crystal, symmetry, theory, mean atomic volume [A^3/atom]
BiInS₃, No. 36, rev-vdW-DF2, 26.9
YRu₁₂B₆, No. 166, MACE-MPA-0 (machine-learned potential), 12.6
AgCu6Ge, P-6m2, PBEsol, 12.5
Li₂YScTe₄, No. 74, PBEsol, 26.2